Simulation summary

compound	space group	functional	result
Pb4AtI7	Cm	rVV10	shear modulus (Hill average) 7.11 GPa; Young's modulus (Hill average) 18.67 GPa; highest zone-centre vibration of the computed cell 120.0 cm⁻¹; energy of mixing from PbAt2 and PbI2 in the P63mc structure 0.306 meV/atom; Poisson's ratio (Hill average) 0.314; hole mass (harmonic mean over directions) 0.604 m_e
Ti2HfBi	P4/mmm	PET-OMat-S (machine-learned potential)	shear modulus (Hill average) 43.89 GPa; Young's modulus (Hill average) 114.7 GPa; elastic constant C11 127.6 GPa; elastic constant C12 92.55 GPa; elastic constant C13 71.40 GPa; elastic constant C33 165.1 GPa